{"compound": "monoclinic ordered Sn0.25Si0.25Ge0.5", "space_group": "Pm, monoclinic", "system": "Pm site ordering, fraction of unlike pairs = 44%", "method": "optB86b-vdW", "remark": "doubtful: it includes the strain energy of another functional's geometry", "total energy with respect to the Pm configuration with 56% unlike-atom pairs [meV/atom]": 17.17}